First-principles data

Calculations on the gas-phase oxidative addition Rh(C2H4)2(acac) + CH3CH2I → Rh(C2H4)2(C2H5)(acac)I (acac: acetylacetonate) with r2SCAN-D4//ωB97X-D3(BJ) (remark: the same calculation in ωB97M-V missed its lab check on activation energies; backside and radical paths weren't searched) yield an activation enthalpy at 298 K (from separated reactants, singlet path) of 112.5 kJ/mol.
Calculations on the gas-phase formation of Zr(CH$_3$S)Cl$_3$ and HCl from ZrCl$_4$ and CH$_3$SH by protonolysis with CCSD(T)//ωB97X-D3(BJ) (remark: the same calculation in ωB97M-V missed its lab check on activation energies; its basis overbinds saddles with such heavy atoms, so the barrier is probably too low) yield an activation enthalpy at 298 K (from separated reactants, singlet path) of 59.0 kJ/mol.
Calculations on the gas-phase formation of Ru(OH)$_2$Cl$_2$ and HCl from Ru(OH)Cl$_3$ and H$_2$O by protonolysis with PBE0-D3(BJ)//ωB97X-D3(BJ) (remark: the same calculation in ωB97M-V missed its lab check on activation energies; the saddle lies below the separated products) yield an activation enthalpy at 298 K (from separated reactants, singlet path) of -2.3 kJ/mol.
With CCSD(T)//ωB97X-D3(BJ), we obtain for the abstraction B(CH$_3$)$_3$(g) + Br(g) → B(CH$_2$)(CH$_3$)$_2$(g) + HBr(g) (remark: the same calculation in ωB97M-V missed its lab check on activation energies; the saddle lies below the separated products; its basis overbinds saddles with such heavy atoms, so the barrier is probably too low) an activation enthalpy at 298 K (from separated reactants, doublet path) of 28.5 kJ/mol.